Calculated properties

formula; case; functional; remark; harmonic frequency [cm^-1]
SiO2(101) (α-cristobalite, 4.9 single silanols/nm²); "band of the rock of CH3 bonded to Mo (mixed with the Mo-C stretch of CH3 bonded to Mo; the lower in wavenumber of 2 such; one mode per cell) at the reacting site after the step O-MoCl4* + AlMe3 → O-MoMeCl3* + AlMe2Cl (earlier: MoCl5 binds at O-H and loses Cl as HCl), lateral cell size 1.6 nm²"; PBEsol; "such values missed their lab check in r2SCAN+rVV10; the product may have lower forms"; 616